Calculated properties

With r²SCAN+rVV10, we obtain for polar orthorhombic Hf0.5Zr0.5O2 with Ce substituting for 6.25% of the cations ((001) film at -2% biaxial strain, one quasi-random Hf15Zr15Ce2O64 cell) a mean BEC of Ce of 5.53 e, a mean BEC of Hf of 5.28 e, a mean BEC of Zr of 5.37 e and a mean BEC of O of -2.67 e.